crystal & space group & case & functional & remark & substitution energy E$_{sub}$ [eV] \\
\hline
monoclinic WAs$_{2}$ & C2/m & W-site Li (Li$_{\mathrm{W}}$), 1/12 substitution & TM & doubtful: it includes the strain energy of another functional's geometry & -0.34 \\
tetragonal TaRh$_{2}$Zn & I4/mmm & Zn-site Cu (Cu$_{\mathrm{Zn}}$), 1/8 substitution & r²SCAN+SOC & doubtful: it includes the strain energy of another functional's geometry & 0.49 \\
monoclinic Hf$_{2}$ZrNi$_{2}$Si$_{3}$ & C2/m & Ni-site Ag (Ag$_{\mathrm{Ni}}$) (site 1 of 2), 1/12 substitution & vdW-DF2 & doubtful: it includes the strain energy of another functional's geometry & 2.09 \\
α-Sn & Fd-3m & Pd substituting for Sn, 1 in 32 & r2SCAN meta-GGA & doubtful & 0.80 \\
TiIr2RhAl4 & R-3m & Ge substituting for Al (8-fold site), 1 in 16 & DFT (PBEsol) & not the ground state & 0.43 \\
triclinic In$_{6}$P$_{3}$As$_{2}$Sb & P1 & As-site Te (Te$_{\mathrm{As}}$), 1/6 substitution & r²SCAN+D3(BJ)-ATM+SOC & doubtful: it includes the strain energy of another functional's geometry & 0.67 \\
tetragonal IrNi$_{2}$ & I4/mmm & Ni-site Cu (Cu$_{\mathrm{Ni}}$), 1/18 substitution & DFT (PBEsol) & - & 0.22 \\
Ga2Al3BAs6 & Cm & Cd substituting for Al (site 3 of 3), 1 in 18 & r²SCAN+D4 & - & 1.48 \\